Computed values

methylated amorphous SiO2 as a model for SiOCH, with 2.8 Si–CH3 nm⁻² and 1.4 OH nm⁻², reaction C5HF6O2* + H2 → Hhfac + H* at a full inhibitor layer of hexafluoroacetylacetone (enol) (bound by Hhfac + OH* → C5HO2F6* + H2O; 0.7 per nm²), 1.45 nm² cell by r²SCAN+rVV10 (remark: one patch of a glass that a learned potential made; the slab may have a lower form) -> Bader charge of the reacting Si atom at the transition state 3.29 e